{"formula": "trigonal F6 Mn1 Sr1", "sg": "P312, trigonal", "xc": "MACE-MPA-0 (machine-learned potential)", "bulk modulus B0 [GPa]": 35}
{"formula": "monoclinic Hf4 S1 Se3", "sg": "C2, monoclinic", "xc": "GGA-PBEsol", "bulk modulus B0 [GPa]": 147}